Calculated properties

Compound & Symmetry & Case & Theory & Remark & Result \\
\hline
chlorine & Fmmm & - & HSE06+D3 & - & calculated minimum direct band gap 3.472 eV \\
CaYPd5AsP & P4mm & - & r2SCAN-L & - & average DOS within approximately ±0.2 eV of the Fermi level 0.232 states/eV per atom \\
Mn4NiIr3 & I4/mmm & - & r2SCAN & - & calculated bandgap energy 0.00 eV \\
FeBi6O12 & R-3 & - & CHGNet 0.3.0 (machine-learned potential) & - & K0 30 GPa \\
La3Mg4Lu & P4/mmm & biaxial ε∥ = +2.25%, (001) plane & r2SCAN+D4 & - & volume per atom 30.1 Å3/atom \\
Si2H7NS & Cc & +1.5% biaxial strain in the (001) plane & r2SCAN+rVV10 & doubtful & hole effective mass mh* harmonically averaged over directions 1.854 mₑ \\
Zr5SnN8 & F-43m & - & DD-PBE0 & - & calculated bandgap energy 1.85 eV \\
Sr2TaNO3 & Immm & - & RS-DDH & - & calculated minimum direct band gap 1.830 eV \\